orthorhombic yttrium fluoride, migration of the lithium interstitial, q=+1
functional: CCSD(T) embedded in RPA+
remark: this method missed its lab check
energy barrier to migration along [0 1 0]: 1.14 eV

rhombohedral lithium tantalate, migration of the copper interstitial, q=+2, unpaired electrons: 1
functional: DFT-HSE06
energy barrier for migration within the (0 0 1) plane: 1.09 eV

WSe2 in P63/mmc, Hf migration by the interstitial mechanism, bulk 2H, charge +2, unpaired electrons: 2
functional: DFT-r2SCAN
remark: r2SCAN's barrier changed by -0.15 eV from the smaller supercell to the larger, so it may not be converged in the cell's size
energy barrier for migration within the (0 0 1) plane: 0.96 eV
activation barrier for 3D migration (upper bound): 3.32 eV

delafossite copper gallium oxide in R-3m, rhombohedral, migration of the copper interstitial, ion charge: 1, path: the easiest
functional: HSE06 on a learned potential's paths
migration barrier E_m: 0.12 eV